Calculated properties

dissociation of adsorbed CH$_{3}$CHC into adsorbed CH$_{3}$CC and H on the Al/Co-terminated CoAl(110) surface
functional: optB88-vdW//rev-vdW-DF2
remark: not checked against measurements
surface reaction energy ΔE, each adsorbate in its own cell: -0.13 eV

polar orthorhombic (Pca21) ZrO$_{2}$ with Y on 6.25% of the cation sites and compensating vacancies on 1.56% of the O sites, (111) thin film under +2% biaxial strain, one quasirandom Zr$_{30}$Y$_{2}$O$_{63}$ supercell
functional: PBEsol
remark: not checked against measurements
a-axis lattice parameter: 5.303 Å
lattice constant b: 5.108 Å
c lattice parameter: 5.131 Å

polar orthorhombic (Pca21) ZrO$_{2}$ with Pb on 3.12% of the cation sites and compensating vacancies on 1.56% of the O sites, 0 GPa, Zr$_{31}$PbO$_{63}$ quasirandom supercell, single configuration
functional: PBEsol
remark: not checked against measurements
⟨ε$_{∞}$⟩: 5.59

amorphous Al$_{2}$O$_{3}$ bearing 7.2 OH groups per square nanometer, surface Al atom (bonded to 5 O, and to Cl of the adsorbate; 2.0 Å below the adsorbate-free surface's top heavy atom) beside intact adsorbed ZrCl4, adsorbate coverage of 0.90 per nm²
functional: PBEsol ΔSCF on r2SCAN+rVV10 geometries
remark: its lab check passed, but had no case like this; one small patch, and a learned potential made the glass; the surface is metastable, as it has a lower form; its calibration, in a metal, may not carry over; a bond of the surface opens
Al 2p3/2 XPS binding energy referred to the vacuum level of the surface before adsorption and calibrated to a single measured peak: 79.46 eV

bare Pt(111), ordered monolayer of the thiol C6H6S (R-SH → RS* + ½ H2, R = phenyl), 3.75 molecules per nm², 1 per cell
functional: BEEF-vdW on rev-vdW-DF2 geometries
remark: this kind of calculation missed its lab check; such changes were mostly too negative
work function change upon coating: -1.80 eV

InGaZnO$_{4}$ (IGZO) [P2/m], defect pair of nitrogen on the oxygen site and a gallium-on-zinc antisite, Ga and Zn ordered in rows, charge +1, spin 1/2, on the O site with 2 Ga and 2 Zn at a mean 2.03 Å, about Cs symmetry, nucleus: O with 2 Ga at 1.89 to 2.17 Å and 2 Zn at 1.96 to 1.99 Å, 2.79 Å from the atom with the most spin, mean of 2 alike
functional: DD-PBE0 on HSE06 geometries
remark: the sign means little, as η is near 1
nuclear quadrupole coupling constant of ¹⁷O: 2.54 MHz

HF adsorbed on Si-terminated PtSi(011) (axes b < a < c)
functional: optB88-vdW//rev-vdW-DF2
remark: the same calculation in rev-vdW-DF2 missed its lab check
adsorption energy ΔE$_{ads}$ (exothermic negative): -0.26 eV

amorphous In-Ga-Zn-O (In:Ga:Zn = 2:3:1), O atom (neighbours Ga at 1.88 Å (which has 4 O), Zn at 2.12 Å (4 O), In at 2.19 Å (5 O), In at 2.25 Å (4 O); 3.18 Å from the defect) at an O vacancy (charge +1; the missing O was bonded to 2 In and 1 Ga; nearest metals In at 2.3 Å, In at 2.4 Å, Ga at 2.9 Å, In at 3.0 Å and Zn at 3.4 Å)
functional: HSE06 on r2SCAN geometries
remark: not checked against measurements; a learned potential made the glass; it may ionize in a larger cell; this form is never the stable one in HSE06
contact hyperfine parameter for O-17: -112 MHz
smallest-magnitude principal component of the oxygen-17 hyperfine interaction: -100 MHz
intermediate-magnitude ¹⁷O A-tensor principal component: -101 MHz
largest-magnitude ¹⁷O A-tensor principal component: -134 MHz

surface reaction SiHOC(CF$_{3}$)(CHC(CF$_{3}$)(O))(ads) → hfac(ads) + SiH(ads) on Ir(211), hfac: hexafluoroacetylacetonate
functional: harmonic transition-state theory on r2SCAN+rVV10//rev-vdW-DF2
remark: the same calculation in rev-vdW-DF2 missed its lab check on barriers
log10 of the forward rate constant in s⁻¹ at 200 °C: 4.6
log10 of the forward rate constant in s⁻¹ at 300 °C: 6.1
log10 of the forward rate constant in s⁻¹ at 400 °C: 7.1
base-10 logarithm of the per-site reverse rate constant in s⁻¹ at 300 °C and unit coverages: 1.5

the gas-phase reaction BH2N(C(CH3)(NCH3))(CH3) → BHN(C(CH3)(NCH3))(CH3) + H
functional: RPBE//PBE0-D3(BJ)
remark: not checked against measurements
reaction enthalpy Δ$_{r}$H at T = 298 K: 334.6 kJ mol⁻¹

the gas-phase dissociative ionization e⁻ + HfH(NMe2)2 → HfH(NMe2) + NMe2⁺ + 2 e⁻
functional: PBE0-D3(BJ)//ωB97X-D3(BJ)
remark: not checked against measurements; the spin-orbit correction may lower a closed shell slightly too much; a ground state's spin is unsure; the ion is taken intact, though it has a lower isomer
minimum energy thermochemically required for the reaction at 0 K: 12.69 eV

adsorbed layer of SiH on Si-terminated Mo$_{3}$Si(110), simulation cell of 1.35 nm² in the surface plane
functional: rev-vdW-DF2
eΦ at an adsorbate coverage of 14.0 per nm²: 4.46 eV
Δq$_{Bader}$ per adsorbate (mean, negative for electron gain) at 14.0 nm⁻²: -0.03 e

reaction H$_{3}$PO$_{4}$ + Zr(OH)$_{3}$(OHf(OH)$_{3}$) → P(O)(OH)$_{2}$(OHf(OH)$_{3}$) + Zr(OH)$_{4}$ in water, 1 mol dm⁻³ in pure water, undissociated forms, no explicit solvent
functional: LC-ωPBE-D3(BJ)/SMD//B3LYP-D4
remark: checked against only a few measurements
Gibbs free energy of reaction at 25 °C: -25.5 kJ mol⁻¹

wurtzite AlN with hafnium substituted on 6.25% of cation sites and a compensating cation-vacancy concentration of 2.08% of cation sites, (0001) thin film under +2% biaxial strain, one quasirandom Al$_{44}$Hf$_{3}$N$_{48}$ supercell
functional: PBEsol
remark: not checked against measurements
a-axis lattice parameter: 3.210 Å
c lattice parameter: 4.922 Å

Co (cobalt) [P6$_{3}$/mmc], unsupported 0.43-nm-thick nanosheet with (10$\bar{1}$0) faces, made, slab of 4 atomic layers cleaved to leave Co 0.71 Å above the underlying plane on each face
functional: PBEsol
remark: not checked against measurements
energy per atom relative to the bulk crystal at 0 K: 0.812 eV per atom
excess energy normalized by the nominal surface area at 0 K: 2.68 J/m²

pristine Cu(111), reaction [C6H6N]* + HfCp2Cl2 → Cl* + [C6H6N]Hf(C5H5)2Cl (HfCp2Cl2 = dichlorobis(cyclopentadienyl)hafnium) at a full inhibitor layer of aniline (bound by aniline → C6H6N* + ½ H2; 5.4 per nm²), less one molecule per cell,, lateral cell area 1.48 nm², under 10 Pa of gas
functional: transition-state theory on r2SCAN+rVV10
remark: not checked against measurements; a surface atom is drawn up, over an unknown barrier; an inhibitor lifts off the surface, over an unknown barrier; an unconfirmed saddle; with estimated vibrations
k$_{B}$ T² d ln k/dT for the reaction from the adsorbed state at 250 °C: 2.37 eV
lg(A/s⁻¹) for the forward reaction of the adsorbed reactant, T = 250 °C: 12.6
log10 of the rate constant from the adsorbed state in s⁻¹ at 250 °C: -10.2
log10 of the rate constant of the reverse reaction in s⁻¹ at 250 °C: 6.7
log10 of the reaction probability per surface collision at 250 °C: -22.7

Si-H oxidation step for SiGe in aqueous PAA (peracetic acid) modeled with the SiH$_{2}$(GeH$_{3}$)-H cluster, 3 additional explicit water molecules, 1 M etchant, stepwise oxidation
functional: PBE0-D3(BJ)/SMD//B3LYP-D4
remark: this method missed its lab check; the change with temperature is unreliable
base-10 logarithm of the per-bond Eyring rate in s⁻¹ at 80 °C and an etchant concentration of 1 mol L⁻¹: -5.6

*BHCl$_{2}$ → *BHCl + *Cl over W(110)
functional: harmonic transition-state theory on r2SCAN+rVV10//rev-vdW-DF2
remark: the same calculation in rev-vdW-DF2 missed its lab check on barriers
log10 of the forward rate constant in s⁻¹ at 200 °C: 12.6
log10 of the forward rate constant in s⁻¹ at 300 °C: 12.7
log10 of the forward rate constant in s⁻¹ at 400 °C: 12.7
base-10 logarithm of the per-site reverse rate constant in s⁻¹ at 300 °C and unit coverages: 2.5
log10 of the reaction probability per gas-surface collision at 300 °C: 0.0

wurtzite AlN with compensating vacancies on 4.17% of the cation sites and compensating vacancies on 4.17% of the N sites, stress-free, Al46N46 cell
functional: r²SCAN
remark: the same calculation in r2SCAN+rVV10 missed its lab check
square of the thickness-mode electromechanical coupling factor k$_{t}$: 7.3 %

gas-phase ion-pair formation e⁻ + InHMe → InMe⁺ + H⁻ + e⁻
functional: PBE0-D3(BJ)//ωB97X-D3(BJ)
remark: not checked against measurements
minimum energy thermochemically required for the reaction at 0 K: 8.08 eV

zinc-blende cadmium telluride, vanadium on the cadmium site
functional: r2SCAN+rVV10 with HSE06 band edges
remark: such peaks were too low in GaN; this method missed its lab check on levels
emission peak energy for radiative hole capture in charge state 0: 0.63 eV

ferroelectric lithium tantalate [R3c], silicon on the tantalum site
functional: r2SCAN with HSE06 band edges
remark: such peaks were too low in GaN; this method missed its lab check on levels
peak photon energy emitted if electron capture by the 0 charge state is radiative: 2.82 eV

interstitial H in amorphous In-Ga-Zn oxide (In:Ga:Zn = 3:1:1), mean over sites
functional: HSE06
remark: a learned potential made the glass; not checked against measurements; some of its traps are shallow in r2SCAN, and may ionise in a larger cell
energy of a hydroxyl with two nearby trapped electrons relative to the hydride in charge state -1: -0.42 eV

gas-phase reaction Si(NMe2)3(NEtMe) → Si(NHMe)(NMe2)3 + C2H4
functional: r2SCAN-D4//PBE0-D3(BJ)
remark: not checked against measurements
reaction enthalpy ΔH$_{r}$ at T = 298 K: 85.1 kJ mol⁻¹